Computed values

r2SCAN+rVV10 predicts that one Ne atom in low-k organosilicate glass (SiCOH) with a 2:3 CH3:Si ratio (Si27C18O45H54 supercell) (at the transition state in the bottleneck of one simulation cell, centered 1.65 Å from the nearest atom of the unperturbed glass, shortest contact Ne···H 2.28 Å) (remark: the glass is a bond-switching model; the top is approximate, as no saddle converged) has a highest harmonic frequency of the guest (host atoms fixed) of 130 1/cm and a rigid-host harmonic frequency ω of guest mode 2 (in descending order of frequency) of 50 1/cm.
r2SCAN+rVV10 predicts that one H2 molecule in organosilicate glass (SiCOH) with CH2 as a quarter of its bridges (modelled as Si32C16O48H32) (at one cell's lowest site, centred 2.84 Å from the nearest atom of the undisturbed glass, closest contact H to H 2.79 Å, at rest) (remark: the glass is a bond-switching model) has a highest harmonic frequency of the guest (host atoms fixed) of 4360 1/cm, a rigid-host harmonic frequency ω of guest mode 2 (in descending order of frequency) of 240 1/cm, a 3rd highest harmonic frequency from the guest-only partial Hessian of 220 1/cm, a 4th highest harmonic normal-mode frequency of the gas species with the glass network fixed of 130 1/cm and a 5th highest harmonic normal-mode frequency of the gas species with the glass network fixed of 120 1/cm.
r2SCAN+rVV10 gives one CO2 molecule in amorphous SiO2 (low density) (static geometry at the minimum-energy site of one simulation cell, centre 3 Å from the closest atom of the guest-free glass, closest contact C···O = 3.01 Å) (remark: the glass is a bond-switching model) a 7th highest harmonic normal-mode frequency of the gas species with the glass network fixed of 60 1/cm, a 8th highest harmonic normal-mode frequency of the gas species with the glass network fixed of 50 1/cm and a 9th highest harmonic normal-mode frequency of the gas species with the glass network fixed of 50 1/cm.
r2SCAN+rVV10 predicts that one Kr atom in hydrogenated amorphous silicon carbide (a-SiC:H, 42 at.% H, Si40C44H60 cell) (static geometry at the minimum-energy site of one simulation cell, centre 2.23 Å from the closest atom of the guest-free glass, closest contact Kr···H = 2.48 Å) (remark: the glass is a bond-switching model) has a highest harmonic frequency of the guest (host atoms fixed) of 130 1/cm, a rigid-host harmonic frequency ω of guest mode 2 (in descending order of frequency) of 80 1/cm and a 3rd highest harmonic frequency from the guest-only partial Hessian of 70 1/cm.
r2SCAN+rVV10 gives one HF molecule in Si32P4O74 supercell representing PSG with Si/P = 8 (static geometry at the minimum-energy site of one simulation cell, centre 2.23 Å from the closest atom of the guest-free glass, closest contact H···O = 1.48 Å) (remark: the glass is a bond-switching model) a highest harmonic frequency of the guest (host atoms fixed) of 3010 1/cm, a rigid-host harmonic frequency ω of guest mode 2 (in descending order of frequency) of 940 1/cm, a 3rd highest harmonic frequency from the guest-only partial Hessian of 880 1/cm, a 4th highest harmonic normal-mode frequency of the gas species with the glass network fixed of 290 1/cm, a 5th highest harmonic normal-mode frequency of the gas species with the glass network fixed of 110 1/cm and a 6th highest harmonic normal-mode frequency of the gas species with the glass network fixed of 70 1/cm.
r2SCAN+rVV10 gives one N2 molecule in amorphous SiOCN with 11% H (modelled as Si40O40N18C10H14) (at one cell's bottleneck, in a ring of 7 Si, 2 N and 5 O atoms, centred 1.76 Å from the nearest atom of the undisturbed glass, closest contact N to O 2.38 Å, at the transition state) (remark: the glass is a bond-switching model; for the intact gas, which may also react with the glass) a highest harmonic frequency of the guest (host atoms fixed) of 2470 1/cm, a rigid-host harmonic frequency ω of guest mode 2 (in descending order of frequency) of 360 1/cm, a 3rd highest harmonic frequency from the guest-only partial Hessian of 330 1/cm, a 4th highest harmonic normal-mode frequency of the gas species with the glass network fixed of 210 1/cm and a 5th highest harmonic normal-mode frequency of the gas species with the glass network fixed of 200 1/cm.
r2SCAN+rVV10 predicts that one Ne atom in ZrO2 in the amorphous state (static geometry at the minimum-energy site of one simulation cell, centre 2.18 Å from the closest atom of the guest-free glass, closest contact Ne···O = 2.39 Å) (remark: a learned potential made the glass) has a highest harmonic frequency of the guest (host atoms fixed) of 300 1/cm, a rigid-host harmonic frequency ω of guest mode 2 (in descending order of frequency) of 210 1/cm and a 3rd highest harmonic frequency from the guest-only partial Hessian of 100 1/cm.
r2SCAN+rVV10 predicts that one He atom in Ta2O5 in the amorphous state (saddle-point configuration at one amorphous cell's Ta5O5 ring bottleneck, nearest atom 1.84 Å from the center in the gas-free matrix, minimum penetrant–matrix distance He–O 2.37 Å) (remark: a learned potential made the glass) has a highest harmonic frequency of the guest (host atoms fixed) of 420 1/cm and a rigid-host harmonic frequency ω of guest mode 2 (in descending order of frequency) of 320 1/cm.
r2SCAN+rVV10 gives one H2O molecule in Al3O3N in the amorphous state (static geometry at the minimum-energy site of one simulation cell, centre 2 Å from the closest atom of the guest-free glass, closest contact H···O = 1.42 Å) (remark: a learned potential made the glass; bonds of the glass change; for the intact gas, which may also react with the glass) a highest harmonic frequency of the guest (host atoms fixed) of 2710 1/cm, a rigid-host harmonic frequency ω of guest mode 2 (in descending order of frequency) of 2470 1/cm, a 3rd highest harmonic frequency from the guest-only partial Hessian of 1650 1/cm, a 4th highest harmonic normal-mode frequency of the gas species with the glass network fixed of 1240 1/cm, a 5th highest harmonic normal-mode frequency of the gas species with the glass network fixed of 1140 1/cm and a 6th highest harmonic normal-mode frequency of the gas species with the glass network fixed of 860 1/cm.
r2SCAN+rVV10 predicts that one CO2 molecule in borophosphosilicate glass with three B and two P to 14 Si (modelled as Si28B6P4O75) (at one cell's lowest site, centred 2.8 Å from the nearest atom of the undisturbed glass, closest contact O to O 2.78 Å, at rest) (remark: the glass is a bond-switching model) has a highest harmonic frequency of the guest (host atoms fixed) of 2420 1/cm, a rigid-host harmonic frequency ω of guest mode 2 (in descending order of frequency) of 1360 1/cm, a 3rd highest harmonic frequency from the guest-only partial Hessian of 630 1/cm, a 4th highest harmonic normal-mode frequency of the gas species with the glass network fixed of 620 1/cm, a 5th highest harmonic normal-mode frequency of the gas species with the glass network fixed of 180 1/cm and a 6th highest harmonic normal-mode frequency of the gas species with the glass network fixed of 140 1/cm.
r2SCAN+rVV10 predicts that one Ar atom in Si22C22O33H66 model of organosilicate glass (SiCOH) with a methyl-to-silicon ratio of 1 (at the transition state in the bottleneck of one simulation cell, centered 1.66 Å from the nearest atom of the unperturbed glass, shortest contact Ar···H 2.53 Å) (remark: the glass is a bond-switching model; the gas only turns or shifts at the saddle; one of the path's saddles is unconfirmed, so the barrier may be too low) has a highest harmonic frequency of the guest (host atoms fixed) of 140 1/cm and a rigid-host harmonic frequency ω of guest mode 2 (in descending order of frequency) of 90 1/cm.
r2SCAN+rVV10 gives one Ne atom in Si4O5N2 in the amorphous state (TS geometry, bottleneck site of one supercell, within a ring formed by 6 Si, 3 N and 3 O atoms, centred 2.05 Å from the closest atom of the undistorted network, shortest contact Ne···O = 2.38 Å) (remark: a learned potential made the glass; the top is approximate, as no saddle converged) a highest harmonic frequency of the guest (host atoms fixed) of 290 1/cm and a rigid-host harmonic frequency ω of guest mode 2 (in descending order of frequency) of 180 1/cm.
r2SCAN+rVV10 predicts that one NH3 molecule in hydrogenated amorphous silicon carbonitride (SiCN:H) with 21% H (modelled as Si46N32C26H28) (at one cell's lowest site, centred 1.57 Å from the nearest atom of the undisturbed glass, closest contact H to H 1.62 Å, at rest) (remark: the glass is a bond-switching model; bonds of the glass change; for the intact gas, which may also react with the glass) has a highest harmonic frequency of the guest (host atoms fixed) of 3420 1/cm, a rigid-host harmonic frequency ω of guest mode 2 (in descending order of frequency) of 3120 1/cm, a 3rd highest harmonic frequency from the guest-only partial Hessian of 2350 1/cm, a 4th highest harmonic normal-mode frequency of the gas species with the glass network fixed of 1560 1/cm, a 5th highest harmonic normal-mode frequency of the gas species with the glass network fixed of 1470 1/cm and a 6th highest harmonic normal-mode frequency of the gas species with the glass network fixed of 1290 1/cm.
r2SCAN+rVV10 gives one N2 molecule in Si30C10O55H30 model of organosilicate glass (SiCOH) with a methyl-to-silicon ratio of 1:3 (at the transition state in the bottleneck of one simulation cell, centered 1.79 Å from the nearest atom of the unperturbed glass, shortest contact N···H 2.48 Å) (remark: the glass is a bond-switching model; what the saddle joins is unconfirmed; the top is approximate, as no saddle converged) a highest harmonic frequency of the guest (host atoms fixed) of 2490 1/cm, a rigid-host harmonic frequency ω of guest mode 2 (in descending order of frequency) of 140 1/cm, a 3rd highest harmonic frequency from the guest-only partial Hessian of 110 1/cm, a 4th highest harmonic normal-mode frequency of the gas species with the glass network fixed of 70 1/cm and a 5th highest harmonic normal-mode frequency of the gas species with the glass network fixed of 70 1/cm.
r2SCAN+rVV10 gives one He atom in amorphous Al2O3 (at one cell's lowest site, centred 2.52 Å from the nearest atom of the undisturbed glass, closest contact He to Al 2.58 Å, at rest) (remark: a learned potential made the glass) a highest harmonic frequency of the guest (host atoms fixed) of 260 1/cm, a rigid-host harmonic frequency ω of guest mode 2 (in descending order of frequency) of 240 1/cm and a 3rd highest harmonic frequency from the guest-only partial Hessian of 190 1/cm.
r2SCAN+rVV10 predicts that one Xe atom in amorphous sp²-bonded BN (at one cell's lowest site, centred 2.82 Å from the nearest atom of the undisturbed glass, closest contact Xe to N 3.09 Å, at rest) (remark: the glass is a bond-switching model) has a highest harmonic frequency of the guest (host atoms fixed) of 120 1/cm, a rigid-host harmonic frequency ω of guest mode 2 (in descending order of frequency) of 80 1/cm and a 3rd highest harmonic frequency from the guest-only partial Hessian of 50 1/cm.
r2SCAN+rVV10 gives one Ar atom in Nb2O5 in the amorphous state (saddle-point configuration at one amorphous cell's Nb7O7 ring bottleneck, nearest atom 1.84 Å from the center in the gas-free matrix, minimum penetrant–matrix distance Ar–O 2.46 Å) (remark: a learned potential made the glass; bonds of the glass change) a highest harmonic frequency of the guest (host atoms fixed) of 290 1/cm and a rigid-host harmonic frequency ω of guest mode 2 (in descending order of frequency) of 150 1/cm.
r2SCAN+rVV10 gives one He atom in amorphous SiO2 containing one OH for every six silicon atoms (simulated as Si36O75H6) (saddle point at one simulation cell's bottleneck, Si7O7 ring, centered 1.98 Å from the closest atom of the pristine glass, closest contact He···H = 2.07 Å) (remark: the glass is a bond-switching model) a highest harmonic frequency of the guest (host atoms fixed) of 460 1/cm and a rigid-host harmonic frequency ω of guest mode 2 (in descending order of frequency) of 330 1/cm.